Computed values

According to PBEsol+DMFT, PtPdHgIn (Pmmm, No. 47) has a largest long-lived d-shell local moment in the paramagnetic state of 0.021 μB, a max. d-shell μ_inst of 0.620 μB and a mass enhancement m*/m of 1.007.